Computed values

One NH3 molecule in SiCO glass without hydrogen (carbon content 9 at.%, represented by Si42C10O64) was studied in transition-state theory on r²SCAN on r²SCAN+rVV10 geometries (remark: not checked against measurements; the glass is a bond-switching model; for the intact gas, which may also react with the glass; uncertain by an order of magnitude or more; a real film may be far more permeable; in some cells a lower path may be missing), where its median log10 gas permeability over 5 cells (mol·m⁻¹·s⁻¹·Pa⁻¹, dilute limit, 200 °C) equals -21.3, its median log10 gas permeability over 5 cells (mol·m⁻¹·s⁻¹·Pa⁻¹, dilute limit, 400 °C) equals -19.4 and its median log10 gas permeability over 5 cells (mol·m⁻¹·s⁻¹·Pa⁻¹, dilute limit, 900 °C) equals -17.3. An Y dopant on a Ga site (Y(Ga)) in ZnInGaO4 (R3m, no. 160) (modeled as ordered, uncharged defects at 1E20/cm³) was studied in PBEsol (partly with r²SCAN force constants) + T-matrix and Boltzmann transport (remark: the same calculation in r2SCAN missed its lab check; the real, disordered material conducts heat much less well), where its average defect scattering rate of 0.5 THz phonons from the force-constant difference alone equals 0.0041 ns⁻¹, its average defect scattering rate of 1 THz phonons from the force-constant difference alone equals 0.074 ns⁻¹, its average defect scattering rate of 1.5 THz phonons from the force-constant difference alone equals 0.48 ns⁻¹, its average defect scattering rate of 2 THz phonons from the force-constant difference alone equals 4.0 ns⁻¹, its average defect scattering rate of 3 THz phonons from the force-constant difference alone equals 28 ns⁻¹ and its average defect scattering rate of 4 THz phonons from the force-constant difference alone equals 40 ns⁻¹. Within rev-vdW-DF2//r²SCAN+rVV10, trisilylamine adsorbed on 4H-SiC(0001), with one OH on each top Si atom (molecular adsorbate, areal density 1.02 nm⁻²) (remark: not checked against measurements; an idealized termination) is found to have an electronic adsorption energy ΔE_ads, exothermic negative of -0.44 eV. Within RPBE-D3//r²SCAN+rVV10, AsH3 adsorption on Si(100)-2×1 with a single Cl on each atom of every dimer (molecular adsorbate, areal density 0.85 nm⁻²) (remark: not checked against measurements) is found to have an electronic adsorption energy ΔE_ads, exothermic negative of -0.15 eV.